Calculations on K15NaNi8O16 in Cm with r2SCAN+U yield a net spin moment of 0.00 Bohr magnetons per atom.
Calculations on CdAu2SnS4 in P2/c with DFT (r2SCAN) yield a net spin moment of 0.00 Bohr magnetons per atom.
Calculations on tetragonal Ti4NbN4 in No. 87 with DFT-PBEsol yield a net spin moment of 0.00 Bohr magnetons per atom.
Calculations on trigonal Zr2TaBeB5 in No. 156 with DFT (r2SCAN) yield a net spin moment of 0.00 Bohr magnetons per atom.
Calculations on hcp gold in No. 194 with DFT (r2SCAN) yield a net spin moment of 0.00 Bohr magnetons per atom.
Calculations on monoclinic LuS2 in No. 14 with DFT (r2SCAN) yield a net spin moment of 0.00 Bohr magnetons per atom.
With r2SCAN+rVV10, we obtain for trigonal Ca2Sb2Te2S3 in No. 164 a net spin moment of 0.00 Bohr magnetons per atom.
Calculations on trigonal InSi2AsSe6 in No. 163 with r2SCAN+rVV10 yield a net spin moment of 0.00 Bohr magnetons per atom.
With DFT (r2SCAN), we obtain for orthorhombic strontium metaborate in No. 60 a net spin moment of 0.00 Bohr magnetons per atom.
Calculations on orthorhombic SrRe3OsSi2 in No. 38 with DFT (r2SCAN) yield a net spin moment of 0.00 Bohr magnetons per atom.
With r2SCAN+rVV10, we obtain for trigonal Li4La5Se7 in No. 164 a net spin moment of 0.00 Bohr magnetons per atom.
With DFT (r2SCAN), we obtain for trigonal Hf4C3F2 in No. 164 a net spin moment of 0.00 Bohr magnetons per atom.
With DFT (r2SCAN), we obtain for tetragonal Mn5Fe4Ge2Se5 in No. 139 (remark: the magnetic order is undecided) a net spin moment of 0.94 Bohr magnetons per atom.
With r2SCAN+rVV10, we obtain for Hg9Po4Se5 in I-4m2 a net spin moment of 0.00 Bohr magnetons per atom.
Calculations on triclinic AgMgF5 in No. 2 with DFT (r2SCAN) yield a net spin moment of 0.00 Bohr magnetons per atom.
Calculations on rhombohedral magnesium orthotellurate in No. 146 with DFT (r2SCAN) yield a net spin moment of 0.00 Bohr magnetons per atom.